DFT results

crystal; symmetry; case; theory; remark; result; observed
Re2Ru3Os3Ir4; Amm2; -; DFT (r2SCAN); -; bulk modulus K 392 GPa; -
Fe9Si; I41/a; -; DFT (r2SCAN); -; "maximum local magnetic moment 2.71 Bohr magnetons; volume magnetization μ0M 2.30 T; absolute spin polarisation at the Fermi level 24 %; energy of the lowest non-ferromagnetic order relative to the ferromagnetic state 139 meV per magnetic atom"; -
Ba7Ir6O19; C2/m; -; DFT (r2SCAN); -; "ρ 8.65 g/cc; decomposition energy (negative if stable) 1 meV/atom; E_coh per atom 5.37 eV per atom"; -
MgZnS2; I-42d; -; r2SCAN+rVV10; -; magnetic moment per atom 0.00 Bohr magnetons per atom; -
hexagonal TiMnGe; P-62m; double counting: fixed, bands: pbesol, kelvin: 600; PBEsol+DMFT at 600 K with a fixed double counting, paramagnetic; -; "computed paramagnetic-phase band gap from dynamical mean-field theory 0.0 eV; DMFT quasiparticle mass enhancement m*/mb 1.41; DMFT electronic specific heat coefficient per formula unit 3.6 mJ/(mol K²); largest long-time local moment (z component, paramagnetic DMFT) 0.36 Bohr magnetons; maximum instantaneous local moment along a single axis (DMFT) 1.98 Bohr magnetons"; -
orthorhombic ZrMnGe; Pnma; (210) slab; DFT (r2SCAN); -; specific surface energy 1.64 J/m²; -
In4C; I4/mmm; -; DFT (r2SCAN); -; "ρ 6.05 g/cc; decomposition energy (negative if stable) 271 meV/atom; E_coh per atom 3.17 eV per atom; density of states at the Fermi level 0.37 per eV per atom"; -
tetragonal V11Mn8Al5; P4/nmm; -; DFT (r2SCAN); -; "modulus of rigidity 78 GPa; Young's modulus of elasticity 188 GPa"; -
SrCrSnAs2; R-3m; -; DFT (r2SCAN); -; volume per atom 25.6 Å³ per atom; -
cubic silica; I-43m; (100) slab; r2SCAN+rVV10; may be polar; specific surface energy 1.89 J/m²; SiO2 (amorphous): mean surface energy 0.259 J/m² (296 K, surface enthalpy, dried precipitated silica gel, heat of solution calorimetry)
rhombohedral InVTe3; R-3m; -; HSE06+D3; -; "maximum local magnetic moment 2.59 Bohr magnetons; volume magnetization μ0M 0.00 T; energy of the lowest non-ferromagnetic order relative to the ferromagnetic state -16 meV per magnetic atom"; -
orthorhombic Sr2MoOS3; Pca21; -; DFT (r2SCAN); -; volume per atom 21.0 Å³ per atom; -
orthorhombic PtSc2O4; Immm; no spin; DFT (r2SCAN); -; "ρ 6.55 g/cc; E_coh per atom 6.34 eV per atom"; -
monoclinic AgInO(AsO4); C2/m; -; r2SCAN+rVV10; -; "ρ 5.35 g/cc; decomposition energy (negative if stable) 116 meV/atom; E_coh per atom 4.07 eV per atom"; -
monoclinic HgIn2Te3I2; C2; -; r2SCAN+rVV10; -; "ρ 5.87 g/cc; decomposition energy (negative if stable) 33 meV/atom; E_coh per atom 2.47 eV per atom"; -
trigonal Al2HfSe5; P-3m1; -; r2SCAN+rVV10; -; formation energy per atom -1.10 eV per atom; -
rhombohedral indium manganite; R3m; -; DFT (r2SCAN); -; "modulus of rigidity 65 GPa; Young's modulus of elasticity 175 GPa"; -
triclinic Cs2NaLuAl2V8Si14O46; P1; -; r2SCAN+U+rVV10; -; volume per atom 17.5 Å³ per atom; -
tetragonal Ca11La3Sm2O14; P4/mmm; -; r2SCAN0; 4f levels left out; computed electronic band gap 0.00 eV; -
tetragonal Mg5Ni3O8; I4/mmm; (001) slab; DFT (r2SCAN); -; specific surface energy 1.14 J/m²; -
calcite-type aluminum orthoborate; -; (10-14) slab; DFT (r2SCAN); -; specific surface energy 1.06 J/m²; -
cubic Mn3TaN4; P-43m; (111) slab; DFT (r2SCAN); -; specific surface energy 1.60 J/m²; -
K3BiO4; P2/c; -; DFT (r2SCAN); -; magnetic moment per atom 0.00 Bohr magnetons per atom; -
rhombohedral KBiMgIrO6; R3; -; hybrid DFT (HSE06); -; formation energy per atom -1.30 eV per atom; -
monoclinic Ni2InSb3; P2; -; r2SCAN+rVV10; -; formation energy per atom -0.20 eV per atom; -
Zr2Te3F2; P21/c; -; r2SCAN+rVV10; -; volume per atom 25.3 Å³ per atom; -
tetragonal Ga2Ge2Te; I41/amd; -; DFT (r2SCAN); -; volume per atom 25.8 Å³ per atom; -
tetragonal BaMgTe2; I4/mcm; -; r2SCAN+rVV10; -; magnetic moment per atom 0.00 Bohr magnetons per atom; -
orthorhombic Ca2BN2H; Pnma; -; hybrid DFT (HSE06); -; computed direct gap Eg^dir 4.45 eV; -
monoclinic YVI5; C2/m; -; r2SCAN+U+rVV10; -; "ρ 4.98 g/cc; decomposition energy (negative if stable) 77 meV/atom"; -
monoclinic VMn5C2; P21/m; -; DFT (r2SCAN); -; "ρ 6.91 g/cc; decomposition energy (negative if stable) 153 meV/atom; E_coh per atom 4.56 eV per atom; density of states at the Fermi level 0.43 per eV per atom"; -
monoclinic MnScN2; P21/c; -; DFT (r2SCAN); -; volume per atom 10.5 Å³ per atom; -